When Ta3CuAl2C in Fd-3m is calculated with DFT-r2SCAN, the states at the Fermi level is 0.33 per eV per atom.
We ran DFT-r2SCAN on LuPtSi in Pnma and found that its reflectance (450 nm) is 40 %, its reflectance (550 nm) is 45 %, its reflectance (633 nm) is 43 % and its reflectance (650 nm) is 43 %.
When CmSi3N5 in P212121 is calculated with DFT-r2SCAN, the nearest neighbours (Si–N) is 1.67 Å and the nearest neighbours (Cm–N) is 2.37 Å.
We ran r2SCAN + SOC on TiVMnN in I4mm and found that its magnetic anisotropy constant is -0.75 MJ/m³, its magnetic anisotropy energy is -0.11 meV per magnetic atom and its spin magnetisation is 0.17 T.